pyrite-type CdS₂ was studied in GGA-PBE, where its magnetic moment equals 0.0 μB/atom.
Within r²SCAN, KAsO2 in Ibam is found to have a magnetic moment of 0.0 μB/atom.
Within r²SCAN, Al₃AuCe in I4mm (remark: the magnetic order is undecided) is found to have a magnetic moment of 0.0 μB/atom.
Li₂H₄S₃ in C2 was studied in r²SCAN, where its magnetic moment equals 0.0 μB/atom.
Within GGA-PBE, Th3Ir3Pd2 in Cmcm is found to have a magnetic moment of 0.0 μB/atom.
Within r²SCAN+rVV10, NaCuSe in P4/nmm is found to have a magnetic moment of 0.0 μB/atom.
Within r²SCAN, InPaF6 in Cmme is found to have a magnetic moment of 0.0 μB/atom.
tetragonal double perovskite barium holmium tantalate was studied in HSE (remark: 4f moments left out), where its magnetic moment equals 0.0 μB/atom.
Zr3P in Pnma was studied in r²SCAN, where its magnetic moment equals 0.0 μB/atom.
Within GGA-PBE, Zr₇B₁₀S₂ in P6̄m2 is found to have a magnetic moment of 0.0 μB/atom.
AuRbTe in P6₃/mmc was studied in r²SCAN, where its magnetic moment equals 0.0 μB/atom.
Within r²SCAN+rVV10, niobium oxynitride in P4/nmm is found to have a magnetic moment of 0.0 μB/atom.
olivine-type Mg₂SiSe₄ was studied in HSEsol, where its magnetic moment equals 0.0 μB/atom.
L21 GaCoTi₂ was studied in r²SCAN, where its magnetic moment equals 0.0 μB/atom.
Within r²SCAN, SnSr₂S₄ in Ama2 is found to have a magnetic moment of 0.0 μB/atom.
MnSrO₂ in P3₁21 was studied in r²SCAN+U, where its magnetic moment equals 0.0 μB/atom.
NiFeW₂B₂ in Pmn2₁ was studied in r²SCAN, where its magnetic moment equals 0.0 μB/atom.
Within GGA-PBE, CaBeSiO4 in I-4 is found to have a magnetic moment of 0.0 μB/atom.
Within r²SCAN, SrAgI in Pnma is found to have a magnetic moment of 0.0 μB/atom.
Within r²SCAN, strontium molybdate in F4̄3m is found to have a magnetic moment of 0.0 μB/atom.
Hf3Ir2Si3 in Cmcm was studied in GGA-PBE, where its magnetic moment equals 0.0 μB/atom.
Within GGA-PBE, GaPt₅Mn₄ in Amm2 is found to have a magnetic moment of 0.0 μB/atom.
Within r²SCAN+U, CrSnF4 in I4/mcm (remark: the magnetic order is undecided) is found to have a magnetic moment of 0.7 μB/atom.
Re₃Ce₂Si₅ in P4/mnc was studied in r²SCAN, where its magnetic moment equals 0.0 μB/atom.
Bi₂HoO₄Cl in P4/mmm was studied in r²SCAN+rVV10 (remark: 4f moments left out), where its magnetic moment equals 0.0 μB/atom.
Within r²SCAN, AuLuGe in P6₃mc is found to have a magnetic moment of 0.0 μB/atom.
ScH3 in Fm-3m was studied in GGA-PBE, where its magnetic moment equals 0.0 μB/atom.
Within r²SCAN, δ′-dititanium nitride in I4₁/amd is found to have a magnetic moment of 0.0 μB/atom.
Within GGA-PBEsol, ScHfTi2N5 in Cm is found to have a magnetic moment of 0.0 μB/atom.
Within r²SCAN+U, CrAlO₄ in Cmcm is found to have a magnetic moment of 0.0 μB/atom.
TaNbO2N2 in P21 was studied in r²SCANh, where its magnetic moment equals 0.0 μB/atom.
MgSr₃SiP₄ in C2 was studied in r²SCAN, where its magnetic moment equals 0.0 μB/atom.